Calculated properties

Crystal	System	Functional	Remark	Quadrupole coupling C_Q of ¹⁷O [MHz]
a-InGaZnO<sub>4</sub> (cooling rate 270 K/ps)	O atom (bonded to 2 In and 2 Zn; 2.97 Å from the defect) at an O vacancy holding one H (charge +1; as H on metal; the missing O was bonded to 1 In and 2 Zn; nearest metals Zn at 1.8 Å, In at 2.2 Å, Zn at 2.3 Å, In at 2.8 Å and Ga at 3.1 Å)	HSE06 on r2SCAN geometries	such values missed their lab check; a learned potential made the glass; includes a lasting rearrangement of the glass	1.97